Formula, System, Theory, Remark, Result
clean W(110), "reaction MoCl5 → MoCl4* + Cl* at a full inhibitor layer of phenol (bound by phenol → C6H5O* + ½ H2; 2.7 per nm²), simulation cell cross-section 1.48 nm²", r2SCAN+rVV10, "the inhibitors move aside, over an unknown barrier", interatomic distance between the reacting molybdenum and chlorine atoms at the transition state 3.54 angstrom; interatomic distance between the reacting molybdenum and tungsten atoms at the transition state 2.63 angstrom; interatomic distance between the reacting chlorine and tungsten atoms at the transition state 2.62 angstrom
clean Ir(111), "reaction MoCl5 → MoCl4* + Cl* at a full inhibitor layer of aniline (bound by aniline → aniline*; 1.3 per nm²), simulation cell cross-section 1.59 nm²", r2SCAN+rVV10, -, interatomic distance between the reacting molybdenum and chlorine atoms at the transition state 3.53 angstrom; interatomic distance between the reacting molybdenum and iridium atoms at the transition state 2.34 angstrom; interatomic distance between the reacting chlorine and iridium atoms at the transition state 2.37 angstrom
"bare cubic TaN(100), distorted", "reaction MoO2Cl2 → MoO2Cl* + Cl* at a full inhibitor layer of (dimethylamino)trimethylsilane (bound by SiMe3(NMe2) → SiC5H14N* + ½ H2; 1.9 per nm²), 1.54 nm² cell", r2SCAN+rVV10, an unconfirmed saddle; its electronic state is in doubt; the ideal slab's distortion is peculiar to this cell, interatomic distance between the reacting molybdenum and chlorine atoms at the transition state 3.97 angstrom; interatomic distance between the reacting molybdenum and nitrogen atoms at the transition state 1.86 angstrom; interatomic distance between the reacting chlorine and tantalum atoms at the transition state 2.60 angstrom
clean Cu(110), "reaction MoCl5 → MoCl4* + Cl* at a full inhibitor layer of aniline (bound by aniline → C6H6N* + ½ H2; 3.7 per nm²), less one molecule per cell,, simulation cell cross-section 1.08 nm²", r2SCAN+rVV10, "other bonds change too; the inhibitors move aside, over an unknown barrier", interatomic distance between the reacting molybdenum and chlorine atoms at the transition state 3.07 angstrom; interatomic distance between the reacting molybdenum and copper atoms at the transition state 3.11 angstrom; interatomic distance between the reacting chlorine and copper atoms at the transition state 2.18 angstrom
"O-precovered Ru(0001) (θ = 0.25 ML, hcp hollows, 2×2 structure)", "reaction MoCl5 → MoCl4* + Cl* at a full inhibitor layer of (dimethylamino)trimethylsilane (bound by SiMe3(NMe2) → SiC3H9* + C2H6N*; 1.1 per nm²), less one molecule per cell,, simulation cell cross-section 1.76 nm²", r2SCAN+rVV10, an unconfirmed saddle; other bonds change too, interatomic distance between the reacting molybdenum and chlorine atoms at the transition state 2.89 angstrom; interatomic distance between the reacting molybdenum and ruthenium atoms at the transition state 2.71 angstrom; interatomic distance between the reacting chlorine and ruthenium atoms at the transition state 2.47 angstrom